According to HSE06 on r²SCAN geometries, O_i at the mixed-type threading dislocation (b = a+c) in hexagonal aluminum nitride in P63mc (1/3⟨11-23⟩ dislocation on (1-100), line parallel to [0001], energetically preferred core among those found, defect–defect distance along the line 10.0 Å) (remark: not checked against measurements) has a (0/-2) transition level above the bulk valence band maximum for the defect in bulk material of 3.32 eV.

At the DD-r²SCAN level, a S dopant on an O site in tetragonal rutile stannic oxide (μ_tot(q = +2) = 0 μB, μ_tot(q = +1) = 1 μB, q = +2 in a metastable atomic configuration) (remark: one charge is never the lowest (negative U); a lower electronic state was found; such values missed their lab check) shows an E(q = +2, R_eq of q = +1) − E(q = +2, R_eq of q = +2) of 2.28 eV.

At the rev-vdW-DF2 level, HCOO on CH2CHCHCH2/Mo(110) at a precoverage of 1.8 CH2CHCHCH2/nm² (periodic surface cell of 1.12 square nanometres) (remark: the layer has a lower arrangement that the search missed) shows a q_ads (Bader) of -1.33 e, a ΔΦ_ads of -0.05 eV and a highest-frequency harmonic mode of the adsorbate of 2992 cm^-1.

According to RPBE on rescaled r²SCAN geometries, a free-standing 1.85 nm thick (111) film of ScAl in Pm-3m (19 atomic layers, both faces Al-terminated, 300 K, current along [1-21]) (remark: not checked against measurements) has a conductance per unit width in the ballistic limit (Fermi energy shifted by -0.2 eV) of 6.34 G₀/nm, a conductance per unit width in the ballistic limit (Fermi energy shifted by -0.1 eV) of 6.23 G₀/nm, a conductance per unit width in the ballistic limit (Fermi energy shifted by +0.1 eV) of 4.63 G₀/nm and a conductance per unit width in the ballistic limit (Fermi energy shifted by +0.2 eV) of 6.52 G₀/nm.

At the r²SCAN+rVV10 on rescaled r²SCAN geometries level, one S atom captured by the Mo monovacancy in orthorhombic molybdenum mononitride in Pnma (5 Mo and 4 N around the S atom, N of the host moved out of lattice position) (remark: not checked against measurements; the small cell strains the interstitial, raising its energy) shows an E_b of interstitial S to the vacancy (no ZPE, E_b > 0 for attraction) of 1.47 eV and a trapping energy of interstitial sulfur at the vacancy (positive if trapping is favourable, including r2SCAN zero-point energy) of 1.47 eV.

At the r²SCAN+rVV10 level, siloxane-bridged α-quartz SiO2(0001) with 2.8 HCl/nm² adsorbed on the bare surface (in-plane supercell area: 1.44 nm2) (remark: a rebuilt layer, which a real surface needn't reach) shows a vacuum level shift relative to the unmodified surface, referenced to the electrostatic potential deep in the slab of -0.22 eV.

At the r2SCAN level, vacancy-mediated migration of Ir in cubic ruthenium monosilicide in Pm-3m (occupying the Ru lattice site, associated with a missing Ru atom) (remark: not checked against measurements) shows a solute–vacancy binding energy (positive = attractive) of 0.26 eV.

At the PBE0-D3(BJ)/SMD//B3LYP-D4 with no outer waters and a literature proton hydration energy level, the aqueous equilibrium [Au(NO3)(H2O)3]²⁺ ⇌ [Au(NO3)(OH)(H2O)2]⁺ + H⁺ (ligand, in any protonation state: nitrate) (remark: the same calculation in ωB97M-V/SMD missed its lab check; the method's mean absolute error on like measurements is 4.1 log units) shows a pK_a at 25 °C of -14.0.

At the r²SCAN+rVV10 level, anatase TiO2 with 1 Sc for Ti and 1 Sb for Ti in 16 formula units (lowest arrangement found, stress-free, space group Pm) (remark: not checked against measurements) shows a mean distance between titanium and its coordinating neighbours of 1.947 angstrom, a Ti-site ECoN of 5.9, a mean distance between antimony and its coordinating neighbours of 1.964 angstrom, a Sb-site ECoN of 6, a mean distance between scandium and its coordinating neighbours of 2.055 angstrom and a Sc-site ECoN of 5.9.

At the LAK on r²SCAN geometries level, an O atom (bonded to 1 In and 2 Ga; 2.94 Å from the defect) at an O vacancy holding one H (charge -1; as H on metal; the missing O was bonded to 1 In and 2 Ga; nearest metals Ga at 1.3 Å, Ga at 1.8 Å, In at 2.4 Å, Ga at 3.1 Å and Ga at 3.6 Å) in a-InGaO (In:Ga = 1:5) (remark: such values missed their lab check; a learned potential made the glass; the structure isn't a minimum in HSE06; it may ionize in a larger cell; metals trap two of the electrons, and in HSE06 such forms are almost never as stable as charge +1) shows a ¹⁷O quadrupole coupling constant (C_Q) of 4.68 MHz.

According to ωB97M-V/SMD//B3LYP-D4, the first transition state in the aqueous cleavage of the Ge-S bond of Ge(OH)3-SGeH3 (a cluster model of sulfur-passivated germanium) by HF (3 further explicit waters, etchant at 1 mol/L, associative path; at this point: Ge-F forms and H transfer) has a Wiberg bond index (WBI) for the Ge-S bond to the departing group of 0.92, an IAO partial charge of the central Ge of 1.52 e, an IAO charge on the leaving S of -0.45 e and a Wiberg bond index of the forming Ge–F bond of 0.14.

At the RPBE + defect scattering theory level, a H–vacancy defect pair (H_{i}–v_{Zr}) in orthorhombic zirconium disilicide in Cmcm (remark: not checked against measurements) shows a Δρ_0,avg/c in the dilute limit of 33.7 μΩ cm per at.%.

At the PBEsol level, the 8-formula-unit perovskite SrZrO3 cell containing 1 Sr in place of Zr and 1 vacant O site (stress-free P1 cell, most stable ordering found, pseudocubic frame with a ≤ b ≤ c, single-domain state at 0 K, strain held fixed) (remark: not checked against measurements; the cell is polar, so this may be a frozen ferroelectric's response) shows a b-axis relative permittivity between −1 and +1 MV/cm of 36.8, an induced polarization along b at 1 MV/cm (stiffer sense) of 3.15 μC/cm², a dielectric energy density at 1 MV/cm applied in the less easily polarised sense of the b axis of 1.56 J/cm³, an electric-field-induced polarisation under 1 MV/cm in the more polarisable sense of the b axis of 3.19 μC/cm² and an energy-storage density W at E = 1 MV/cm (E ∥ b, softer polarity) of 1.60 J/cm³.

At the DD-r²SCAN level, an Al–C defect pair (Al_{Si}–C_{Si}) in beta-silicon nitride in P63/m (spin magnetic moments of 1 and 0 μB in charge states -2 and -3, respectively) (remark: the pair isn't bound at some charges; such barriers missed their lab check, and real ones can be far lower) shows a classical barrier for electron capture at charge state -2 (configuration-coordinate diagram) of 0.04 eV, a Marcus activation energy for electron capture by the defect in charge state -2 of 0.02 eV and a ΔE_b for h⁺ capture (Marcus), initial charge state -3 of 1.37 eV.

At the RPBE level, an ordered substitutional alloy with Si occupying 1/32 of the Ge sites in germanium in Fd-3m (electrically neutral I-43m cell of Ge31Si, tensile test along [111], fully relaxed apart from the imposed strain) shows a true tensile stress at 15% strain of 11.0 GPa, a true tensile stress at 17.5% strain of 11.1 GPa, a true tensile stress at 18.8% strain of 10.9 GPa and a true tensile stress at 20% strain of 10.6 GPa.

According to rev-vdW-DF2, an ordered monolayer of the amine C8H19N (R-NH2 → RNH2*, R = octyl) on bare θ-TaN(0001), ending in Ta (5.38 molecules per nm², 2 per cell) (remark: this kind of calculation missed its lab check; such changes were mostly too negative) has a work-function modification Δϕ due to the coating of -3.13 eV.

At the HSE06 on r²SCAN geometries level, an O atom (bonded to 2 In and 1 Ga; 3.68 Å from the defect) at an O vacancy (charge +2; the missing O was bonded to 2 In and 1 Ga; nearest metals Ga at 2.0 Å, In at 2.5 Å, In at 3.0 Å, In at 3.2 Å and Ga at 3.4 Å) in a-InGaO (In:Ga = 3:1) (remark: such values missed their lab check; a learned potential made the glass; includes a lasting rearrangement of the glass) shows a ¹⁷O quadrupole coupling constant (C_Q) of 5.70 MHz.

At the RPBE on rescaled r²SCAN geometries level, an isolated [100] nanowire with a diameter of 1.15 nm, made of tetragonal zirconium trialuminide in I4/mmm (D023, Al18Zr6 per 24-atom repeat, 300 K, conduction along the wire) (remark: not checked against measurements; functionals differ widely on its moments) shows a ballistic conductance G_b of 3.44 G₀, a Sharvin conductance per unit cross section G_Sh/A of 0.252 ×10¹⁵ S/m², a per-area ballistic conductance ratio (G/A)/(G/A)_bulk of 0.590, a σ/σ_bulk (same constant τ) of 0.214 and a majority-spin ballistic conductance fraction G_maj/(G_maj + G_min) of 52 %.

According to r2SCAN, Cl substituting for Si at the coincidence interface of tetragonal MoSi2(110) with TiN(001) (one solute atom per 1.06 nm², matched at 6:12 surface cells, rotated by 1.7°, TiN strained by 2.7% and -3.8%) (remark: not checked against measurements; an idealized interface, with no sites tried inside the TiN) has a FS segregation energy on the TiN side of the fracture with respect to substitutional solute in bulk MoSi2 (negative favors segregation) of -5.35 eV.

According to HSE06 on r²SCAN geometries, an O atom (bonded to 1 In, 2 Ga and 1 Zn; to 2 Ga and 1 Zn without the defect; 2.47 Å from the defect) at an O vacancy with one H 2.2 Å away (charge -1; as H on metal; the missing O was bonded to 1 Ga and 2 Zn; the metals nearest to the vacant site are Zn at 1.6 Å, Ga at 1.7 Å, Zn at 1.7 Å, Zn at 2.7 Å and Zn at 3.3 Å) in amorphous-phase InGaZnO4 (remark: such values missed their lab check; a learned potential made the glass; it may ionize in a larger cell; metals trap two of the electrons, and in HSE06 such forms are almost never as stable as charge +1) has a ¹⁷O quadrupole coupling constant (C_Q) of 4.49 MHz.

According to r2SCAN, Co substituting for Ti at the coincidence interface of C54 TiSi2(001) with Ta-terminated WC-type TaN(0001) (energetically most stable site, solute density 1 per 1.38 nm², commensurate at 7:19 surface cells, rotated through 4.2°, TaN lattice strained by -1.2% and -1.8%, axes labelled so a < b < c) (remark: an idealized interface, with no sites tried inside the TaN; the host has moments that may be an artifact) has a d_min(Co-Si) at the Co solute of 2.20 angstrom, a d_min(Co-Ti) at the Co solute of 2.76 angstrom, a d_min(Co-Ta) at the Co solute of 2.78 angstrom, a Q_Bader(Co solute) of -1.03 e, a Hirshfeld spin moment of the Co solute of 0.00 Bohr magnetons and a Co solute Voronoi volume of 11.4 Å^3.

At the rev-vdW-DF2 level, the band of the symmetric C-H stretch of CH3 bonded to Si (3 modes per cell) at the reacting site after the step O-H* + SiMe3(NMe2) → O-SiMe3* + HNMe2 on hydroxylated (1-102) face of α-Al2O3 with 4.1 singly coordinated and 4.1 multiply coordinated OH groups per nm² (slab model with a cell area of 1.2 nm²) (remark: the product may have lower forms) shows an average bond length for the stretching mode of 1.104 angstrom.

At the r²SCAN+rVV10 level, the etch step (*Si)GeF3 → *SiF + GeF2(g) (GeF2 leaving) on H-terminated Si(111) (one H per surface Si atom) (lateral cell size: 1.15 nm²) (remark: this method missed its lab check on desorption) shows a reaction energy for infinitely separated products of 0.45 eV.

At the optB86b-vdW on r²SCAN geometries level, a Nb dopant on a Ta site in hexagonal tantalum disilicide in P6222 (remark: not checked against measurements) shows a solution energy of Nb relative to bulk Nb and bulk Ta of -0.25 eV.

According to HSE06 on r²SCAN geometries, an O atom (bonded to 2 Ga and 1 Zn at 1.86 to 1.95 Å) (the higher in coupling of 2 such) in a-GaZnO (Ga:Zn = 2:1) (sample 5, generated by quenching, no defect introduced) (remark: such values missed their lab check; a learned potential made the glass) has a ¹⁷O quadrupole coupling constant (C_Q) of 5.99 MHz.

At the RPBE//r²SCAN+rVV10 level, the reaction La* + 3 Cl* + en(g) → La vacancy + LaCl3(en)(g) (en = ethylenediamine) at a top La atom (originally bonded to 8 Cl) on (10-10) surface of LaCl3 (in-plane supercell area: 1.96 nm2) (remark: not checked against measurements) shows an overall reaction energy per atom removed of 0.70 eV.

At the optB88-vdW//rev-vdW-DF2 level, the reaction Al(CH3CH(CH2)CH3)2(EtCp)* → Al(CH3CH(CH2)CH3)2* + (EtCp)* on Al/Ir-terminated IrAl(110) (remark: the same calculation in rev-vdW-DF2 missed its lab check; an adsorbate's ring lies on the surface, and has nearly left its metal; no saddle was found on the path) shows an energy of the highest point on the proposed path relative to the adsorbed reactant of 0.34 eV.

At the r²SCAN+rVV10 level, a C atom (bonded to 3 C and Pt) of intact adsorbed Pt(MeCp)Me3 on hydroxylated monoclinic ZrO2(-111), with 4.5 bridging OH per nm² (coverage 0.75 per nm²) shows a shortest C-C bond distance of 1.41 angstrom, a longest C-C bond distance of 1.49 angstrom, a C-Pt bond distance of 2.37 angstrom and a Δz above the uppermost heavy atom of the adsorbate-free surface of 2.3 angstrom.

At the PBEsol on HSE06 geometries level, Lu on Hf's site next to Y on Hf's site in monoclinic HfO2 in P21/c (charge -1, spin 1/2, about C1 symmetry, nucleus: Hf with 7 O at 2.04 to 2.26 Å, 3.91 Å from the atom with the most spin) (remark: this charge is never the stable one; the isotropic part lacks core polarization) shows a ¹⁷⁷Hf Fermi contact hyperfine interaction of -3.73 MHz and a ¹⁷⁷Hf anisotropic hyperfine parameter b (A∥ = a + 2b) of -0.07 MHz.

According to r2SCAN, a Zn dopant on a Ga site in beta-gallia in C2/m (Ga sublattice position coordinated by 4 O atoms, mean separation 1.84 Å, total spin magnetization 2 μB (charge state +1), 1 μB (charge state 0), metastable state of the 0 defect) (remark: one charge would lose its carrier to a band) has a mass-weighted structural difference ΔQ = (Σ m_i ΔR_i²)^½ between charge states +1 and 0 of 1.92 amu^½ Å and a largest atomic displacement between the +1 and 0 charge states of 0.15 angstrom.

At the LDA on PBEsol geometries level, Co2Si in amorphous form (melt-quench structure, spins initialised parallel) (remark: a learned potential made the glass) shows a Fermi-level density of states of 1.1 states/(eV atom) and an energy above the Pnma crystal of 0.195 eV/atom.

According to RPBE on r²SCAN geometries, migration of the Os interstitial in tetragonal dimolybdenum nitride in I41/amd (remark: not checked against measurements; the host's order may not be its lowest; the perfect host can distort, which makes this less sure; a lower, disordered structure isn't counted) has an activation energy for migration in three dimensions of 1.13 eV and a solution energy at the highest saddle point, relative to bulk Os of 6.91 eV.